Calculated properties

## tetragonal ordered Sn0.5Ge0.25Si0.25 (space group No. 115), -1.5% (001) biaxial strain, out-of-plane dimension fixed
GFN1-xTB (tight binding) results
remark: without LO-TO splitting
ω_max(Γ): 355 cm-1

## hexagonal Ba6AgIn (space group No. 187)
DFT-PBEsol results
remark: without LO-TO splitting
ω_max(Γ): 95 cm-1

## orthorhombic ordered Si0.5Sn0.5 (space group No. 51)
DFT-PBEsol results
remark: without LO-TO splitting
ω_max(Γ): 411 cm-1

## tetragonal CsN2 (space group No. 139), same cell size and shape as CsO2
DFT (LDA) results
remark: without LO-TO splitting
ω_max(Γ): 1962 cm-1

## tetragonal K2CdSiSe4 (space group No. 82), [110] axis strained uniaxially by +0.5%
DFT-PBE results
remark: without LO-TO splitting
ω_max(Γ): 393 cm-1

## rhombohedral CoCuSi2As2 (space group No. 160)
SevenNet-l3i5 (machine-learned potential) results
remark: without LO-TO splitting
ω_max(Γ): 376 cm-1

## tetragonal Fe2PtPd9 (space group No. 123)
MACE-MPA-0 (machine-learned potential) results
remark: without LO-TO splitting
ω_max(Γ): 207 cm-1

## red mercuric iodide, +1.2% (001) biaxial strain
PBE+D3(BJ) results
remark: without LO-TO splitting
ω_max(Γ): 128 cm-1
experimental value: unstrained HgI2 (red, P42/nmc): highest zone-centre phonon = 144 cm⁻¹ (single crystal, B1g mode; some weaker modes not observed, Raman)

## α-Zr (space group P63/mmc)
RPBE results
remark: without LO-TO splitting
ω_max(Γ): 149 cm-1

## rhombohedral ordered AlP0.5As0.5 (space group No. 160), -2.4% (0001) biaxial strain
GFN1-xTB (tight binding) results
remark: without LO-TO splitting
ω_max(Γ): 416 cm-1

## C15 HfZn2 (space group Fd-3m)
DFT-r2SCAN results
remark: without LO-TO splitting
ω_max(Γ): 281 cm-1

## GaAl7P8 (space group Pm), +2% uniaxial strain along [010]
DFT-r2SCAN results
remark: without LO-TO splitting
ω_max(Γ): 434 cm-1

## Ni5Ga2Al3 (space group P4/mmm)
PET-OMat-S (machine-learned potential) results
remark: without LO-TO splitting
ω_max(Γ): 347 cm-1

## orthorhombic GeTiO4 (space group No. 65)
DFT-PBE results
remark: without LO-TO splitting
ω_max(Γ): 772 cm-1

## hexagonal tantalum carbide (space group No. 187), same cell size and shape as WC
PET-MAD-S 1.6 (machine-learned potential) results
remark: without LO-TO splitting
ω_max(Γ): 556 cm-1

## hexagonal Ir2Si (space group No. 194), 10 GPa
DFT-PBEsol results
remark: without LO-TO splitting
ω_max(Γ): 388 cm-1